DFT results

Compound  System  Method  Remark  Result
α-cristobalite SiO2(101) surface with a single-silanol density of 4.9 nm⁻²  reaction O-SiHCl2* + H2O → O-SiHCl(OH)* + HCl (co-reactant's ligand exchange; following O-H* + SiHCl3 → O-SiHCl2* + HCl; the grafted Si is bonded to one O of the surface), 1.63 nm² simulation cell  rev-vdW-DF2//r2SCAN+rVV10  r2SCAN+rVV10 missed its lab check on barriers; the saddle covers only part of the step  Ea (relative to the adsorbed state) 0.52 eV; transition-state energy relative to the separated reactants -0.12 eV; reverse barrier height with respect to the products in their adsorbed state 0.58 eV
Si(110) with H termination away from the reaction site  reaction SiHCl3(g) → SiHCl2* + Cl* (dissociative adsorption) at two top atoms that surface each other across a trough (bare Si and bare Si), 1.25 nm² simulation cell  rev-vdW-DF2//r2SCAN+rVV10  r2SCAN+rVV10 missed its lab check on barriers  Ea (relative to the adsorbed state) 0.13 eV; transition-state energy relative to the separated reactants -0.17 eV; reverse barrier 2.06 eV; effective energy barrier (largest climb from any state to any later state on the path) 0.13 eV